1. SnZrSi2O7 (C2): r²SCAN lowest optical-branch frequency at the BZ center (negative for an imaginary mode) 38.24 cm⁻¹
2. trigonal HfNbN2 (P-3m1, #164): SevenNet-0 (machine-learned potential) lowest optical-branch frequency at the BZ center (negative for an imaginary mode) 83.68 cm⁻¹
3. orthorhombic ZnCdBr4 (P2221, #17): r²SCAN lowest optical-branch frequency at the BZ center (negative for an imaginary mode) 26.28 cm⁻¹, direction-averaged optical dielectric constant 3.281, long-wavelength index of refraction (isotropic average) 1.811
4. rhombohedral Ti2Ru3P2 (R3m, #160): r²SCAN lowest optical-branch frequency at the BZ center (negative for an imaginary mode) 146.0 cm⁻¹
5. orthorhombic MnNiO2 (Cmmm, #65), under 4 GPa pressure: SevenNet-0 (machine-learned potential) lowest optical-branch frequency at the BZ center (negative for an imaginary mode) -131.6 cm⁻¹
6. orthorhombic AtI3 (Cmc21, #36): rev-vdW-DF2 lowest optical-branch frequency at the BZ center (negative for an imaginary mode) 19.19 cm⁻¹
7. cubic RuPdZn2 (Fm-3m, #225): PBEsol lowest optical-branch frequency at the BZ center (negative for an imaginary mode) 172.0 cm⁻¹, electron-phonon mass enhancement parameter λ 0.180, electronic MFP λe (T = 300 K) 13.30 nm
8. Mn2Fe2PdPt (P2/m): HSE06 (remark: not the ground state) lowest optical-branch frequency at the BZ center (negative for an imaginary mode) 80.70 cm⁻¹
9. orthorhombic thallium(I) orthovanadate (Imm2, #44), uniaxial strain ∥ [100]: -0.75%: r²SCAN lowest optical-branch frequency at the BZ center (negative for an imaginary mode) 25.15 cm⁻¹, direction-averaged optical dielectric constant 5.205, long-wavelength index of refraction (isotropic average) 2.281
10. rhombohedral SrNiF6 (R-3m, #166), under 8 GPa pressure: r²SCAN lowest optical-branch frequency at the BZ center (negative for an imaginary mode) -90.32 cm⁻¹
11. monoclinic silver(I) carbonate, under biaxial strain of +0.75% in the (010) plane: r²SCAN lowest optical-branch frequency at the BZ center (negative for an imaginary mode) 14.93 cm⁻¹
12. Ba2PdGe (R3m): PBEsol lowest optical-branch frequency at the BZ center (negative for an imaginary mode) 57.90 cm⁻¹, phonon-limited in-plane resistivity ρab at 300 K 46.96 micro-ohm cm, 300 K lattice-scattering resistivity along c 161.5 micro-ohm cm, electron-phonon mass enhancement parameter λ 0.222, electronic MFP λe (T = 300 K) 7.623 nm
13. tetragonal Rb2NaAsBr2Cl4 (I4/mmm, #139): HSE06 lowest optical-branch frequency at the BZ center (negative for an imaginary mode) -47.24 cm⁻¹
14. cubic LiAgTe (F-43m, #216): LDA lowest optical-branch frequency at the BZ center (negative for an imaginary mode) 129.9 cm⁻¹
15. CuPt-ordered InAlP2 (R3m), -3% biaxial strain in the (0001) plane, other dimensions held: PBEsol lowest optical-branch frequency at the BZ center (negative for an imaginary mode) 65.07 cm⁻¹
16. monoclinic KLaTi2O6 (C2/m, #12), uniaxial strain ∥ [010]: -1%: r²SCAN lowest optical-branch frequency at the BZ center (negative for an imaginary mode) 41.17 cm⁻¹, direction-averaged optical dielectric constant 3.498, long-wavelength index of refraction (isotropic average) 1.870